Simulation summary

low quartz (silicon(IV) oxide), O vacancy (V_O), total magnetic moment 0 μB for q = 0 and 1 μB for q = -1 by HSE06 (remark: the same atoms are lower as another defect; such energies were too low in their lab check) => vertical defect-to-conduction-band transition energy, initial charge -1 2.00 eV, vertical emission energy for radiative capture of a hole by the defect in charge state -1 5.82 eV
splitting of chemisorbed Ti(CH₃)Cl₃ into adsorbed Ti(CH₃)Cl₂ and a chlorine adatom on Si-terminated C54-type TiSi₂(111) by rev-vdW-DF2 => stretched Ti-Cl bond length in the TS geometry (bond breaking) 3.34 angstrom, transition-state imaginary-mode wavenumber with immobile slab atoms, sign dropped 71 cm-1, net adsorbate charge at the transition state from Bader analysis -0.78 e, ΔE_ZPE‡ for the forward reaction -0.03 eV
gaseous PtO(OH), name: hydroxooxoplatinum by r2SCAN-D4//ωB97X-D3(BJ) (remark: not checked against measurements) => vertical ionization potential 10.32 eV, vertical electron affinity 2.19 eV, electron affinity E(optimized neutral) − E(optimized anion) 2.68 eV, anion vertical detachment energy 2.83 eV
SiClF₂(ads) → SiF₂(ads) + Cl(ads) on Si-terminated CoSi₂(111) by r2SCAN+rVV10//rev-vdW-DF2 (remark: not checked against measurements) => reaction energy with each species adsorbed separately 0.11 eV
TiSi in Pnma, C migration by the interstitial mechanism, in the slowest direction, along [001] by r2SCAN + harmonic transition-state theory (remark: not checked against measurements; reaching this path from the most stable site may cost more) => base-10 logarithm of the diffusivity D (m²/s) at 100 °C -30.2, base-10 logarithm of the diffusivity D (m²/s) at 400 °C -19.5, base-10 logarithm of the diffusivity D (m²/s) at 800 °C -14.5, diffusion E_a (local Arrhenius slope, 400 °C) 1.78 eV, log₁₀ of the diffusivity prefactor in m²/s at 400 °C -6.2
Al₃Ni in #62, antisite Al on the Ni sublattice (Al_Ni) by RPBE + dilute-defect thermodynamics with r2SCAN vibrations (remark: not checked against measurements) => log₁₀ of the thermal-equilibrium defect concentration per lattice site at 400 °C at exact stoichiometry -10.3, log10 of the equilibrium defect concentration per lattice site at 400 °C with 0.2 at.% excess Al -4.9, log10 of the equilibrium defect concentration per lattice site at 400 °C with 0.2 at.% excess Ni -14.3
a regular O atom near the interface of amorphous HfO2 on amorphous In3GaZn2O8, 0.5 Å into the amorphous In3GaZn2O8 from interface 1, total charge +1, reaction: O-H → H on another O, sought towards the channel's middle by HISS (remark: one path at one site in one model; not checked against measurements) => activation energy of the reverse reaction 0.82 eV
N occupying the oxygen site in amorphous 3:2:1 In-Ga-Zn oxide, oxygen position formerly bound to gallium (1.82 Å), zinc (1.88 Å) and indium (2.14 Å) by HSE06 (remark: a learned potential made the glass; not checked against measurements, and a related check on crystals missed; one site in one model) => reaction energy for filling the oxygen vacancy with ½N₂ (charge state 0 → -1, Fermi level at the CBM, negative if favorable) 0.87 eV, reaction energy for filling the oxygen vacancy with ½N₂ (charge state +2 → -1, Fermi level at the CBM, negative if favorable) 0.91 eV
2H-WS2 in P63/mmc, Na on W's site by r2SCAN+rVV10 (remark: this charge state isn't settled) => Bader charge on Na for defect charge state q = -1 0.81 e, Bader charge on Na for defect charge state q = -3 0.81 e
amorphous In-Zn oxide (In:Zn = 1:3), O atom (bonded to 3 In and 1 Zn; 2.63 Å from the defect) at an O vacancy holding two H (charge +2; as one H on metal and a hydroxyl; the missing O was bonded to 1 In and 3 Zn; nearest metals Zn at 2.0 Å, Zn at 2.3 Å, Zn at 2.4 Å, In at 2.4 Å and Zn at 3.2 Å) by r2SCAN (remark: not checked against measurements; a learned potential made the glass; without the cell's charged background, about 0.2 eV higher per unit of positive charge; with the core hole its sign may differ) => initial-state O 1s core-level shift (CLS) from the mean O binding energy in the defect-free film 0.50 eV, ΔE_B(O 1s, initial state) with respect to the same site in the defect-free cell 0.20 eV
aqueous-phase [RhCl₄(H₂O)₂]−, geometry: octahedral, multiplicity: 1 by B3LYP-D4/C-PCM with no outer waters => O–H distance for the bond involving the most positive hydrogen atom 0.973 angstrom, zero-point energy 144.7 kJ mol⁻¹, co-ordination number of the rhodium centre 6
a-Al₂O₃ slab with 7.2 surface OH per nm², reaction O-H* + Ru(EtCp)2 → O-Ru(EtCp)* + EtCpH (Ru(EtCp)2 = bis(ethylcyclopentadienyl)ruthenium) at a full inhibitor layer of bis(dimethylamino)dimethylsilane (bound by SiMe2(NMe2)2 + H* → SiC4H12N* + C2H7N; 1.8 per nm²), less one molecule per cell,, in-plane cell area 1.11 nm², pressure of the gas 10 Pa by transition-state theory on r2SCAN+rVV10 (remark: not checked against measurements; one patch of a glass that a learned potential made; the slab has a lower form; with estimated vibrations) => Arrhenius desorption energy E_des of the gaseous product, T = 250 °C 0.90 eV, log10 of the pre-exponential of the product desorption step in s⁻¹ at 250 °C 20.2, decadic logarithm of the rate constant for release of the gaseous product from the surface in s⁻¹ at 250 °C 11.5
aqueous oxidation of the Si-H bond of Si-H at a corner of a ten-atom cage cut from silicon and capped with H, as on a (111) face (a cluster model of silicon) by peracetic acid, oxidation by a one-step mechanism, 1 mol dm⁻³ etchant, 3 explicit water molecules added by r2SCAN-D4/SMD//B3LYP-D4 (remark: this method missed its lab check; the change with temperature is unreliable; B3LYP-D4 and ωB97M-V disagree, so the saddle may be misplaced) => log10(k_Eyring/s⁻¹) per bond at 80 °C with 1 mol/L etchant 1.1
bare Ru(0001) versus methylated amorphous SiO2 (a model of SiOCH), with 2.8 Si-CH3 and 1.4 OH per nm², initial uptake of tricarbonyl(1,3-cyclohexadiene)ruthenium after the inhibitor butanal (100 Pa; a layer with a one-molecule gap in each cell wherever it stays), precursor at 10 Pa by transition-state theory on optB88-vdW//r2SCAN+rVV10 (no better than guessing on published processes) (remark: r2SCAN+rVV10 missed its lab check on sticking probabilities; first steps on ideal surfaces, not a film's selectivity; one patch of a glass that a learned potential made; the limits are for a further step that takes 1 s or no time; the slab may have a lower form; this approach missed its lab check on selectivity; uptake on Ru(0001) may be too high) => lower bound on the base-10 logarithm of the uptake rate on Ru(0001) relative to SiOCH at 150 °C 4.8, lower bound on the base-10 logarithm of the uptake rate on Ru(0001) relative to SiOCH at 250 °C 3.7, lower bound on the base-10 logarithm of the uptake rate on Ru(0001) relative to SiOCH at 350 °C 3.2, upper limit of log10 of the uptake rate on Ru(0001) over that on SiOCH at 150 °C 6.3, upper limit of log10 of the uptake rate on Ru(0001) over that on SiOCH at 250 °C 5.6, upper limit of log10 of the uptake rate on Ru(0001) over that on SiOCH at 350 °C 4.6
single S_Mo defect on a site 2.3 Å under the stepped (321) surface of Mo by rev-vdW-DF2 (remark: this method missed its lab check on pure metals) => substitutional formation energy E_f (μ_S from gaseous H₂S minus H₂, μ_Mo from bulk solid Mo) 0.82 eV, E_segr from a like site at 4.0 Å depth to this site (negative if exothermic) -0.30 eV
the gas-phase reaction Ga(iPr)3 → GaH(iPr)2 + propene by ωB97M(2)//PBE0-D3(BJ) (remark: the same calculation in ωB97M-V missed its lab check) => enthalpy of activation at 298 K (one step) 136.6 kJ mol⁻¹